Cu9O8(O2) (P-1), (001) facet by r2SCAN+U+rVV10 → E_surf 0.5 J/m2
FeNiP (P-62m), (30-32) facet by r²SCAN → E_surf 1.5 J/m2
Zr2Sn (Pnma), (100) facet by r²SCAN → E_surf 1.7 J/m2
CuSi2N3 (Cc), (110) facet by r²SCAN (remark: may be polar) → E_surf 2.2 J/m2
Ga2Al2GeSb2Te (P2_12_12), (101) facet by r2SCAN+rVV10 → E_surf 0.7 J/m2
Ni2ZrSi (P63/mmc), (10-16) surface by r²SCAN → E_surf 2.3 J/m2
Pt5AlSi (P4/mmm), (111) surface by r²SCAN → E_surf 1.9 J/m2
KCuTiS3 (Cmcm), (130) surface by r²SCAN → E_surf 0.3 J/m2